First-principles data

sodium carbodiimide (Na2CN2) in C2/m, no. 12, +1% (001) biaxial strain by HSE06 (remark: doubtful: the differences between the cells may be largely numerical noise or rounding) -> calculated smallest direct gap 4.434 eV
In4GaScN6 in P3 by GFN1-xTB (tight binding) -> B0 77 GPa
Hf in Im-3m by r2SCAN -> a 3.539 Å, density 13.38 g/cm³, average nearest-neighbor distance ⟨dNN⟩ 3.065 Å [expt.: a = 3.61 Å (β, bcc, above 1743 C), density 12.61 g/cm³ (bcc, 2273 K)]
TiV3In2Ge2 in P3m1, no. 156 by HSE06 -> calculated VBM–CBM gap 0.00 eV
MgLu2HfO6 in R3, no. 146 by SevenNet-l3i5 (machine-learned potential) -> B0 144 GPa
CsRbZn2SbP in P-3m1, no. 164 by PBEsol -> shear modulus (VRH average) 19.28 GPa, isotropic Young's modulus in the Voigt–Reuss–Hill (VRH) scheme 47.89 GPa, C11 78.29 GPa, C12 30.74 GPa, C13 8.99 GPa, C33 44.13 GPa
HfPd9Ga2 in P4/mmm, on the lattice of HfPd9Sn2 by PBEsol+DMFT -> largest persistent d-electron local moment in the paramagnet 0.031 Bohr magnetons, max. instantaneous d moment 0.689 Bohr magnetons, quasi-particle mass in units of the bare band mass 1.019
YTaIr2Sb2 in Pmn2_1, no. 31 by mBEEF (remark: doubtful: it includes the strain energy of another functional's geometry) -> heat of formation -0.88 eV per atom
Sr2LuInTe4 in P2/m, no. 10 by B1WC -> calculated VBM–CBM gap 0.60 eV
TiAu6Al6 in Immm, no. 71 by PET-OMat-S (machine-learned potential) -> shear modulus (VRH average) 27.87 GPa, isotropic Young's modulus in the Voigt–Reuss–Hill (VRH) scheme 77.05 GPa, νH 0.382, speed of sound (longitudinal, polycrystalline) 3.829 km s⁻¹, transverse wave speed cT in a polycrystalline solid 1.671 km s⁻¹, Debye temperature derived from elastic moduli 215.1 K
La7YO12 in Pm, no. 6 by SG4 -> calculated smallest direct gap 2.635 eV
Ti4Rh4Bi3As in P-43m, no. 215 by LDA -> calculated smallest direct gap 0.719 eV
Ba2LuRuO6 in Fm-3m, no. 225, Fm-3m starting geometry by HSE06 -> calculated VBM–CBM gap 2.07 eV
Ti3Si in Fm-3m, no. 225 by HSE06 -> calculated VBM–CBM gap 0.00 eV
BaSr5Au4Zn4As8 in C2/m, at 1.5 GPa by r2SCAN -> longest Au bond length in the first coordination shell 2.557 Å, volume change -2.506 %
Pb2RuTaO6 in P4/mmm, no. 123 by r2SCAN -> a 4.022 Å, lattice parameter c 8.021 Å, density 10.14 g/cm³, average nearest-neighbor distance ⟨dNN⟩ 2.128 Å, shortest Pb nearest-neighbour distance 2.669 Å, longest Pb bond length in the first coordination shell 3.022 Å